First-principles data

When Ia-3 In2O3 containing 1.9×10²¹ Pb atoms/cm³ in place of 6.25% of the In atoms (charge-neutral periodic doping, site bonded to 6 oxygen atoms, cell fixed to the undoped r2SCAN lattice, dopant site symmetry 2, no spin-orbit interaction) is calculated with LAK on r²SCAN geometries (remark: not checked against measurements; another form is close in energy, and other methods may prefer it; its carriers are neither clearly free nor bound), the mean energy of the majority-spin Pb s level in the conduction band (above the valence band edge) is 2.31 eV, the bottom of the majority-spin Pb s level in the conduction band (above the valence band edge) is 1.99 eV, the top of the majority-spin Pb s level in the conduction band (above the valence band edge) is 2.41 eV, the filling of the majority-spin Pb s level in the conduction band is 82 % and the share on Pb of the majority-spin Pb s level in the conduction band is 33 %.